We ran r²SCAN+U+rVV10 on TiCoYI7 in #12 (remark: the magnetic order is undecided) and found that its magnetic moment is 0.0 μB per atom. We ran r²SCAN on TaHfTbN4 in #62 (remark: 4f moments left out) and found that its magnetic moment is 0.0 μB per atom. We ran r²SCAN on Mo2Nb6CN in #225 and found that its magnetic moment is 0.0 μB per atom. We ran r²SCAN on MgZnBeO3 in Pna21 and found that its magnetic moment is 0.0 μB per atom. When TiPt2Ge in #25 is calculated with r²SCAN (remark: the magnetic order is undecided), the magnetic moment is 0.0 μB per atom. We ran r²SCAN on Be2GeON2 in #119 and found that its magnetic moment is 0.0 μB per atom. When TiMnCaN3 in #62 is calculated with r²SCAN, the magnetic moment is 0.0 μB per atom. We ran r²SCAN on Ca3SiSe5 in #132 and found that its magnetic moment is 0.0 μB per atom.